First-principles data

- titanium cobalt phosphide Ti6CoP2 (#189): r2SCAN meta-GGA number of 3d electrons per titanium atom in filled states 3.0, centroid of the occupied Ti 3d PDOS (E_F = 0) -1.66 eV, number of 3d electrons per cobalt atom in filled states 7.9, centroid of the occupied Co 3d PDOS (E_F = 0) -2.31 eV, number of 3p electrons per phosphorus atom in filled states 3.9, centroid of the occupied P 3p PDOS (E_F = 0) -4.18 eV
- La2YbNiPt2Pb3 (#38): r2SCAN meta-GGA number of 4f electrons per ytterbium atom in filled states 13.7, centroid of the occupied Yb 4f PDOS (E_F = 0) -0.37 eV, number of 3d electrons per nickel atom in filled states 8.9, centroid of the occupied Ni 3d PDOS (E_F = 0) -1.65 eV, number of 5d electrons per platinum atom in filled states 9.0, centroid of the occupied Pt 5d PDOS (E_F = 0) -3.22 eV
- Hf-Zr compound HfZr7 (#71): r2SCAN meta-GGA number of 5d electrons per hafnium atom in filled states 2.8, centroid of the occupied Hf 5d PDOS (E_F = 0) -1.50 eV, number of 4d electrons per zirconium atom in filled states 3.1, centroid of the occupied Zr 4d PDOS (E_F = 0) -1.48 eV
- Ba-Rh-Pt-Zn compound Ba2RhPtZn6 (#225): r2SCAN meta-GGA number of 3d electrons per zinc atom in filled states 10, centroid of the occupied Zn 3d PDOS (E_F = 0) -7.14 eV